DFT results

Calculations on Ag1 Cd1 F1 Se1 [P4/nmm, No. 129] with DFT-r2SCAN yield a density of states N(E) averaged over approximately EF ± 0.2 eV of 0.115 states/eV per atom.
Calculations on Co1 Ge2 Hf1 Si2 [R3m, No. 160] with DFT-r2SCAN yield a density of states N(E) averaged over approximately EF ± 0.2 eV of 0.250 states/eV per atom, an orientationally averaged unscreened plasma frequency of 4.129 eV, an ab-plane unscreened plasma frequency of 3.925 eV, a Drude ħω_p (c-axis component) of 4.509 eV, a direction-averaged ρλ of 19.00 10⁻¹⁶ Ω m² and an ab-plane ρ × λ of 20.93 10⁻¹⁶ Ω m².
With DFT-PBEsol, we obtain for LaPdZnGa2 [I-4m2] a density of states N(E) averaged over approximately EF ± 0.2 eV of 0.670 states/eV per atom, an orientationally averaged unscreened plasma frequency of 4.921 eV, an ab-plane unscreened plasma frequency of 4.727 eV, a Drude ħω_p (c-axis component) of 5.289 eV, a direction-averaged ρλ of 12.00 10⁻¹⁶ Ω m² and an ab-plane ρ × λ of 12.77 10⁻¹⁶ Ω m².
With DFT-HSE06, we obtain for Al1 Ir3 Ta1 [Cmcm, No. 63] a density of states N(E) averaged over approximately EF ± 0.2 eV of 0.307 states/eV per atom.
With DFT-r2SCAN, we obtain for As2 La1 Ni1 Ti1 [I-4m2, No. 119] a density of states N(E) averaged over approximately EF ± 0.2 eV of 0.955 states/eV per atom.
Calculations on C1 Mg1 Y3 [Pm-3m, No. 221] with WC+SOC yield a density of states N(E) averaged over approximately EF ± 0.2 eV of 1.394 states/eV per atom.
With rSCAN, we obtain for Ta4AlGe [I422] a density of states N(E) averaged over approximately EF ± 0.2 eV of 0.555 states/eV per atom.
Calculations on Cu1 In3 La4 [Pmm2, No. 25] (uniaxial strain ε = -1% along [010]) with r²SCAN+D3(BJ) yield a density of states N(E) averaged over approximately EF ± 0.2 eV of 0.840 states/eV per atom, an energy difference ΔE with respect to the unstrained lattice of 0.349 meV atom⁻¹ and a uniaxial normal stress (compression negative) of -0.370 GPa.
Calculations on LiAgCu [P3m1] (on the lattice of PdAgCu) with DFT-HSE06 yield a density of states N(E) averaged over approximately EF ± 0.2 eV of 0.246 states/eV per atom and an avg. Fermi velocity vF of 12.23 10⁵ m/s.
Calculations on Mg2Au3Zn3 [Amm2] (on the lattice of Mg2Ir3Zn3) with vdW-DF2 (remark: doubtful: this method may have relaxed the cell to another structure than the given one) yield a density of states N(E) averaged over approximately EF ± 0.2 eV of 0.281 states/eV per atom.
Calculations on Ag2 Cu1 W1 [Pmmm, No. 47] with r²SCAN+D3(BJ)-ATM yield a density of states N(E) averaged over approximately EF ± 0.2 eV of 0.521 states/eV per atom and an avg. Fermi velocity vF of 4.573 10⁵ m/s.
Experimentally, Fe1 Pt1 (CuAuI type, P4/mmm) has an ordered moment of 2.8 μB (for Fe, 300 K, ordered, moment parallel to c, neutron diffraction). With DFT-r2SCAN, we obtain for Fe1 Pt1 [Amm2, No. 38] a density of states N(E) averaged over approximately EF ± 0.2 eV of 0.552 states/eV per atom, a spin polarization near the Fermi level of -45.41 % and a largest single-site spin moment (m_max) of 3.272 Bohr magnetons.
With DFT-HSE06, we obtain for Mn1 Rh2 Ta1 [P4/mmm, No. 123] (remark: doubtful: it relaxed to a cell whose proportions differ from the given one's by over 8%) a density of states N(E) averaged over approximately EF ± 0.2 eV of 0.358 states/eV per atom, a spin polarization near the Fermi level of -71.42 %, a shear modulus (VRH average) of 95.11 GPa, a polycrystalline Young's modulus (Hill) of 249.2 GPa, a single-crystal elastic constant C11 of 310.2 GPa and a single-crystal elastic constant C12 of 142.4 GPa.
Calculations on Ba1 Cu4 Pt1 [P-6m2, No. 187] with DFT (LDA) yield a density of states N(E) averaged over approximately EF ± 0.2 eV of 0.299 states/eV per atom.
With MS-B86bl, we obtain for LaPd3Au2 [P6/mmm] a density of states N(E) averaged over approximately EF ± 0.2 eV of 0.405 states/eV per atom.
Calculations on Ba1 Ir1 [R-3m, No. 166] (at a pressure of 8 GPa) with AM05 yield a density of states N(E) averaged over approximately EF ± 0.2 eV of 0.717 states/eV per atom, an avg. Fermi velocity vF of 2.787 10⁵ m/s and a largest single-site spin moment (m_max) of 0.000 Bohr magnetons.
Calculations on La2 O2 Sb1 [I4/mmm, No. 139] with DFT-PBEsol yield a density of states N(E) averaged over approximately EF ± 0.2 eV of 0.171 states/eV per atom.
Calculations on Sr2FeO2F2 [I4/mmm] (-3.6% uniaxial strain along [110], other dimensions held) with DFT-r2SCAN yield a density of states N(E) averaged over approximately EF ± 0.2 eV of 0.196 states/eV per atom, a spin polarization near the Fermi level of -72.62 %, a largest single-site spin moment (m_max) of 3.266 Bohr magnetons, an energy difference ΔE with respect to the unstrained lattice of 13.20 meV atom⁻¹ and a uniaxial normal stress (compression negative) of -8.224 GPa.
With DFT (LDA), we obtain for Au1 Ba2 Cu1 [P6_3/mmc, No. 194] a density of states N(E) averaged over approximately EF ± 0.2 eV of 0.642 states/eV per atom.
With WC, we obtain for Au1 Pt1 Y2 [P4/mmm, No. 123] (lattice fixed to that of Ca2PtAu) (remark: doubtful) a density of states N(E) averaged over approximately EF ± 0.2 eV of 0.729 states/eV per atom and an avg. Fermi velocity vF of 5.211 10⁵ m/s.
Calculations on CoB [Pnma] (-3% biaxial strain in the (010) plane) with DFT-PBEsol yield a density of states N(E) averaged over approximately EF ± 0.2 eV of 0.160 states/eV per atom, an energy difference ΔE with respect to the unstrained lattice of 23.94 meV atom⁻¹ and a half-trace of the in-plane stress tensor (compression negative) of -17.82 GPa.
With DFT (LDA), we obtain for Ga2C [P-3m1] (on the lattice of Al2C) a density of states N(E) averaged over approximately EF ± 0.2 eV of 0.250 states/eV per atom and an avg. Fermi velocity vF of 7.080 10⁵ m/s.
Calculations on Au3 Ca2 [P-3m1, No. 164] (lattice fixed to that of Ca2Cu3) with MS1 yield a density of states N(E) averaged over approximately EF ± 0.2 eV of 0.405 states/eV per atom.
Calculations on Nb1 Ta1 V1 [Imma, No. 74] ([100], [001] shear strain component = +1.5%) with DFT-r2SCAN yield a density of states N(E) averaged over approximately EF ± 0.2 eV of 1.256 states/eV per atom, an energy difference ΔE with respect to the unstrained lattice of 0.534 meV atom⁻¹ and a σ_shear of 0.668 GPa.
Calculations on Hf1 Pt2 Se5 Te1 [P3m1, No. 156] (-1.6% (0001) biaxial strain) with vdW-DF3-opt2 yield a density of states N(E) averaged over approximately EF ± 0.2 eV of 0.176 states/eV per atom, an energy difference ΔE with respect to the unstrained lattice of 5.286 meV atom⁻¹ and a half-trace of the in-plane stress tensor (compression negative) of -2.231 GPa.
With LDA (VWN), we obtain for Ge2 Mg1 [R-3m, No. 166] a density of states N(E) averaged over approximately EF ± 0.2 eV of 0.268 states/eV per atom and an avg. Fermi velocity vF of 7.926 10⁵ m/s.
With DFT-PBEsol, we obtain for Ag3 Mo1 Ru3 Ta1 [P-6m2, No. 187] (lattice fixed to that of TaMoRu3Pt3) a density of states N(E) averaged over approximately EF ± 0.2 eV of 0.790 states/eV per atom.
Calculations on Al1 Pd2 Sr1 Ti1 [I-4m2, No. 119] (lattice fixed to that of SrScPd2Al) with rVV10 yield a density of states N(E) averaged over approximately EF ± 0.2 eV of 1.314 states/eV per atom.
With WC, we obtain for Ag1 Al5 Ta2 [P4/mmm, No. 123] a density of states N(E) averaged over approximately EF ± 0.2 eV of 0.580 states/eV per atom.
Calculations on Au4 Cu1 In1 [C2/m, No. 12] (lattice fixed to that of Au4AgIn) with DFT-r2SCAN yield a density of states N(E) averaged over approximately EF ± 0.2 eV of 0.306 states/eV per atom, an orientationally averaged unscreened plasma frequency of 7.979 eV and a direction-averaged ρλ of 9.600 10⁻¹⁶ Ω m².
Calculations on Mo3 Sn1 [P4/mmm, No. 123] (lattice fixed to that of Ta3Sn) with DFT-HSE06 yield a density of states N(E) averaged over approximately EF ± 0.2 eV of 0.761 states/eV per atom and an avg. Fermi velocity vF of 4.148 10⁵ m/s.
Calculations on B2 NiAl [Pm-3m] (+1.5% shear strain between [110] and [001]) with DFT (LDA) yield a density of states N(E) averaged over approximately EF ± 0.2 eV of 0.399 states/eV per atom, an avg. Fermi velocity vF of 7.157 10⁵ m/s, an energy difference ΔE with respect to the unstrained lattice of 1.130 meV atom⁻¹ and a σ_shear of 2.124 GPa.